Simulation summary

compound  space group  method  result
C12H16MgO8  P21/c  r²SCAN+rVV10  average net Bader charge per Mg atom 1.78 e; average net Bader charge per H atom 0.13 e; average net Bader charge per C atom 0.52 e; average net Bader charge per O atom -1.26 e
TaNb2B2 (tantalum niobium boride)  P4/mbm  r2SCAN  average net Bader charge per Ta atom 0.57 e; average net Bader charge per Nb atom 1.01 e; average net Bader charge per B atom -1.30 e
NaH6TeO6F  R3  r²SCAN+rVV10  average net Bader charge per Na atom 0.90 e; average net Bader charge per H atom 0.66 e; average net Bader charge per Te atom 3.49 e; average net Bader charge per O atom -1.26 e; average net Bader charge per F atom -0.80 e
Ba2Ag2SbP  P-6m2  r²SCAN+rVV10  average net Bader charge per Ba atom 1.34 e; average net Bader charge per Ag atom -0.25 e; average net Bader charge per Sb atom -0.93 e; average net Bader charge per P atom -1.24 e
La-Ir-Pd compound LaIr3Pd2  P6/mmm  r2SCAN  average net Bader charge per La atom 1.73 e; average net Bader charge per Ir atom -0.41 e; average net Bader charge per Pd atom -0.25 e
ScMnRu2  P4/mmm  r2SCAN  average net Bader charge per Sc atom 1.49 e; average net Bader charge per Mn atom 0.57 e; average net Bader charge per Ru atom -1.03 e
TlMnZrF7 (thallium manganese zirconium fluoride)  Cmcm  r²SCAN+U  average net Bader charge per Tl atom 0.92 e; average net Bader charge per Mn atom 1.69 e; average net Bader charge per Zr atom 2.88 e; average net Bader charge per F atom -0.78 e
Sr-Mg-Ir-Sn compound Sr2MgIr3Sn4  P-4m2  r2SCAN  average net Bader charge per Sr atom 1.41 e; average net Bader charge per Mg atom 1.53 e; average net Bader charge per Ir atom -1.49 e; average net Bader charge per Sn atom 0.03 e
TcO2  P21/c  r2SCAN  average net Bader charge per Tc atom 2.10 e; average net Bader charge per O atom -1.05 e
Tb5Ge3B  P63/mcm  r2SCAN  average net Bader charge per Tb atom 1.45 e; average net Bader charge per Ge atom -1.86 e; average net Bader charge per B atom -1.67 e
Bi2Au5F21 (bismuth gold fluoride)  P-1  r2SCAN  average net Bader charge per Bi atom 2.39 e; average net Bader charge per Au atom 1.57 e; average net Bader charge per F atom -0.60 e
MgCd2Se3 (magnesium cadmium selenide)  Imm2  r²SCAN+rVV10  average net Bader charge per Mg atom 1.65 e; average net Bader charge per Cd atom 0.81 e; average net Bader charge per Se atom -1.09 e
Sr2Rh4Ge3Sb  P-4m2  r2SCAN  average net Bader charge per Sr atom 1.40 e; average net Bader charge per Rh atom -0.76 e; average net Bader charge per Ge atom 0.02 e; average net Bader charge per Sb atom 0.19 e
Ag10Ge4O13  P-1  r2SCAN  average net Bader charge per Ag atom 0.61 e; average net Bader charge per Ge atom 2.42 e; average net Bader charge per O atom -1.22 e
C17H14AgClN2O5  P21/m  r²SCAN+rVV10  average net Bader charge per Ag atom 0.62 e; average net Bader charge per C atom 0.16 e; average net Bader charge per O atom -1.08 e; average net Bader charge per N atom -1.30 e; average net Bader charge per H atom 0.10 e; average net Bader charge per Cl atom 3.28 e
Fe2Ge3 (iron germanide)  Pcca  r2SCAN  average net Bader charge per Fe atom 0.09 e; average net Bader charge per Ge atom -0.06 e